First-principles data

crystal & symmetry & system & method & remark & result \\
\hline
SiH$_{2}$Cl$_{2}$ adsorbed on hydroxylated wurtzite ZnO(10-10), with 3.0 terminal OH, 3.0 bridging OH and 3.0 H$_{2}$O per nm² & - & coverage 0.75 × 10¹⁴ cm⁻², molecular state & HSE06-D3//r²SCAN+rVV10 & not checked against measurements; at best metastable, as a reacted form is lower in r2SCAN+rVV10 & ΔE$_{ads}$ (negative means binding) -1.12 eV \\
wurtzite GaN & P63mc & Cu on Ga's site, charge -1, 1 unpaired electron & PBEsol & sensitive to a small gap between the defect's levels & spring constant for stretching between copper and the closest nitrogen atom 4.7 eV/Å²; radial Cu–N force constant k$_{r}$ (2nd closest neighbouring N atom) 3.9 eV/Å²; Cu–N stretching force constant for the 3rd to 4th nearest N atoms 3.3 eV/Å² \\